Simulation summary

Q: What does LAK give for TiMoN2 (P63/mmc) (+1.5% shear strain between [1-100] and [0001])?
A: The density of states within about 0.2 eV of the Fermi level is 0.422 states/eV per atom.

Task: estimate the LDA result for Re4Fe2PtNi3 (P4mm).
Answer: density of states within about 0.2 eV of the Fermi level 1.089 states/eV per atom, spin polarisation near the Fermi level 8.65 % and largest spin moment on one atom 1.811 μB

Q: What does SOGGA give for Zr$_{3}$Ta$_{3}$In$_{2}$ (No. 107) (using the Ta$_{3}$Nb$_{3}$In$_{2}$ cell parameters)?
A: The density of states within about 0.2 eV of the Fermi level is 0.729 states/eV per atom.

Task: estimate the rVV10 result for CuAgIrBr6 (R3).
Answer: density of states within about 0.2 eV of the Fermi level 0.882 states/eV per atom

Task: estimate the rev-vdW-DF2 result for HfSnPtSe$_{6}$ (No. 156) (using the HfSnPtS$_{6}$ cell parameters).
Answer: density of states within about 0.2 eV of the Fermi level 0.173 states/eV per atom

Q: What does PBEsol give for Ti$_{4}$FeAl$_{5}$ (No. 123) (using the Mn$_{4}$FeAl$_{5}$ cell parameters)?
A: The density of states within about 0.2 eV of the Fermi level is 0.820 states/eV per atom.

Q: What does vdW-DF-cx give for ordered Hf$_{0.5}$Zr$_{0.5}$ZnGa$_{2}$ (No. 139)?
A: The density of states within about 0.2 eV of the Fermi level is 0.263 states/eV per atom.

Q: What does rMS-RPBEl give for TiPt$_{2}$Al (No. 123)?
A: The density of states within about 0.2 eV of the Fermi level is 0.630 states/eV per atom and the mean Fermi velocity is 3.857 10⁵ m/s.

Task: estimate the optB88-vdW result for ordered WGe$_{0.5}$Sn$_{1.5}$ (No. 8) (shear strain of +6.75% between the [010] and [001] directions).
Answer: density of states within about 0.2 eV of the Fermi level 0.301 states/eV per atom

Q: What does optPBE-vdW give for MnGa2 (P4/mmm)?
A: The density of states within about 0.2 eV of the Fermi level is 0.457 states/eV per atom, the mean Fermi velocity is 4.095 10⁵ m/s, the spin polarisation near the Fermi level is -8.91 %, the shear modulus (Hill average) is 60.50 GPa, the Young's modulus (Hill average) is 149.2 GPa and the elastic constant C11 is 205.5 GPa.

Q: What does r2SCAN+D3(BJ) give for ZrTeSe2 (Pm)?
A: The density of states within about 0.2 eV of the Fermi level is 0.117 states/eV per atom.

Task: estimate the r²SCAN result for WRh$_{2}$Al$_{3}$ (No. 123).
Answer: density of states within about 0.2 eV of the Fermi level 0.549 states/eV per atom